{"formula": "tetragonal barium aluminum gallium telluride BaAlGaTe4", "sg": "P-42m", "xc": "DFT-HSE06", "formation enthalpy [eV atom⁻¹]": -1.01}
{"formula": "Mg3Zn2O5", "sg": "R-3m", "case": "-1.6% biaxial strain in the (0001) plane", "xc": "DFT-PBEsol", "calculated Eg (direct) [eV]": 2.917}
{"formula": "cubic MgTiAuPd intermetallic", "sg": "F-43m", "xc": "DFT-r2SCAN", "formation enthalpy [eV atom⁻¹]": -0.56}
{"formula": "TaTi3S4Se4", "sg": "P3m1", "xc": "HSE06+D3(BJ)", "calculated E_gap [eV]": 0.00}
{"formula": "Nb2Ta2CN3", "sg": "Pm", "xc": "SevenNet-l3i5 (machine-learned potential)", "G_VRH [GPa]": 184.1, "aggregate Young's modulus Y (VRH) [GPa]": 465.6, "polycrystalline Poisson's ratio ν (Hill average)": 0.265, "isotropic aggregate VP [km/s]": 7.159, "transverse wave speed cT in a polycrystalline solid [km/s]": 4.049, "Debye temperature from elastic constants [K]": 600.5}
{"formula": "FeRh2In", "sg": "P4/mmm", "case": "at 12 GPa", "xc": "PBEsol+DMFT", "max. long-lived d moment (PM state) [μB]": 2.953, "maximum short-time (τ = 0) d-shell moment [μB]": 3.088}
{"formula": "BeZnGe2As4", "sg": "I-4", "case": "-0.5% uniaxial strain along [110]", "xc": "SevenNet-l3i5+D3(BJ) (machine-learned potential)", "total energy per atom referenced to zero strain [meV atom⁻¹]": 0.118, "σ (uniaxial, tension positive) [GPa]": -0.368}
{"formula": "trigonal lutetium hafnium nitride Lu2HfN3", "sg": "P-3m1", "case": "on the lattice of Y2HfN3", "xc": "DFT-PBEsol", "minimum optical phonon frequency ω_min at the Γ point (imaginary modes negative) [cm-1]": 87.04}
{"formula": "hexagonal calcium palladium zinc phosphide Ca2PdZnP2", "sg": "P-6m2", "xc": "DFT-PBEsol", "formation enthalpy [eV atom⁻¹]": -0.91}
{"formula": "rhombohedral Cd3Mg2S3Te2", "sg": "R3m", "case": "+1.6% uniaxial strain along [11-20], other dimensions held", "xc": "DFT-HSE06", "minimum optical phonon frequency ω_min at the Γ point (imaginary modes negative) [cm-1]": 27.14}
{"formula": "monoclinic Al2Ga2PSb3", "sg": "Cm", "xc": "DFT-PBEsol", "effective mass of electrons [mₑ]": 0.09}
{"formula": "rhombohedral hafnium gallium nitride Hf2GaN", "sg": "R3m", "xc": "DFT-PBEsol", "mean atomic volume [A^3/atom]": 15.2}
{"formula": "hexagonal CoAl3 intermetallic", "sg": "P6_3/mmc", "xc": "DFT-r2SCAN", "formation enthalpy [eV atom⁻¹]": -0.38, "measured": "CoAl3 (phase not stated): formation enthalpy = -36.4 kcal/mol, or -0.395 eV/atom (298 K)"}
{"formula": "MgCdZn2Te4", "sg": "I-4", "xc": "DFT-PBEsol", "static relative permittivity": 10.6}
{"formula": "trigonal HfBaSb2O8", "sg": "P-3m1", "xc": "DFT-PBEsol", "remark": "doubtful", "directionally averaged hole effective mass (harmonic mean) [mₑ]": 2.673}
{"formula": "orthorhombic Zn3MgSe3Te", "sg": "Pmm2", "xc": "DFT-PBEsol", "remark": "without LO-TO splitting", "top zone-centre optical mode [cm-1]": 314}